Simulation summary

At the rev-vdW-DF2 level, the band of the bend of OH bonded to Si (mixed with the Si-O stretch of OH bonded to Si; motion of the slab's own bonds; the higher in wavenumber of 2 such; 2 modes per cell) at the reacting site before the step O-H* + O-SiCl3* → (O)2SiCl2* + HCl (earlier: SiCl4 binds at O-H and loses Cl as HCl) on SiO2 (amorphous, surface OH: 4.1 nm⁻²) (supercell cross-section 1.5 nm²) (remark: such values missed their lab check in r2SCAN+rVV10; one small patch, and a learned potential made the glass) shows a mean harmonic wavenumber weighted by IR intensity of 1021 cm-1.

At the PBEsol level, the band of the wag of PH2 bonded to Si (one mode per cell) at the reacting site after the step PH3(g) → PH2* + H* (at two neighbouring top atoms (bare Si and bare Si)) on Si(111) surface with all other sites capped by H (supercell cross-section 1.2 nm²) (remark: the product may have lower forms) shows a wave number (harmonic) of 604 cm-1.